LDA predicts that NbMo3S8 in P-6m2 has a DOS near E_F (about ±0.4 eV) of 0.190 states/eV per atom. PBEsol predicts that CoPdNi2Si8 in Cm (at 6 GPa) has a DOS near E_F (about ±0.4 eV) of 0.202 states/eV per atom. PBE predicts that HfTi2Mo3N6 in P3m1, trigonal (+1.6% (0001) biaxial strain) has a DOS near E_F (about ±0.4 eV) of 0.427 states/eV per atom. PBE gives Nb2TiVO8 in Cm, monoclinic (-2.4% (001) biaxial strain) a DOS near E_F (about ±0.4 eV) of 0.368 states/eV per atom, a spin polarization near the Fermi level of 65.08 % and a maximum local spin moment of 1.587 Bohr magnetons. PBEsol gives AuAg2CuIn12 in Pmm2, orthorhombic (at 1 GPa) a DOS near E_F (about ±0.4 eV) of 0.344 states/eV per atom. SCAN gives TaMo3As4 in Cmc2_1, orthorhombic (+4.5% shear deformation between [001] and [010]) a DOS near E_F (about ±0.4 eV) of 0.540 states/eV per atom. r2SCAN gives Ga3Al3N5P in P3m1 a DOS near E_F (about ±0.4 eV) of 0.034 states/eV per atom. r2SCAN+rVV10 gives Ti5CoSb2 in I4/mcm, tetragonal (+1.5% (100) biaxial strain) a DOS near E_F (about ±0.4 eV) of 1.192 states/eV per atom. PBEsol predicts that ordered W0.75Mo0.25Si2 in C2/m, monoclinic has a DOS near E_F (about ±0.4 eV) of 0.127 states/eV per atom. PBEsol gives Cr3Nb2WN6 in Cmmm a DOS near E_F (about ±0.4 eV) of 0.519 states/eV per atom, a spin polarization near the Fermi level of 4.24 % and a maximum local spin moment of 2.132 Bohr magnetons. PBE gives SrAl3Ga in Cmme a DOS near E_F (about ±0.4 eV) of 0.266 states/eV per atom and a ΔE vs. I-4m2 order of -2.672 meV atom⁻¹. r2SCAN gives Ba3TaTi2O9 in P4/mmm a DOS near E_F (about ±0.4 eV) of 0.165 states/eV per atom and a maximum local spin moment of 0.379 Bohr magnetons.